Calculated properties

| Compound | System | Theory | Remark | Lowest-energy charge state over the entire Si$_{0.75}$Ge$_{0.25}$ bandgap [e] |
|---|---|---|---|---|
| SiO$_2$ on biaxially strained Si$_{0.75}$Ge$_{0.25}$(001) (in-plane lattice constant of Si) | Si dangling bond (backed by two Si and one Ge, a model of the Pb1 centre) with B in place of the Si near the interface, 1.0 Å into the Si0.75Ge0.25 from interface 1 | HISS | one site in one model; shallow levels aren't counted | 0.00 |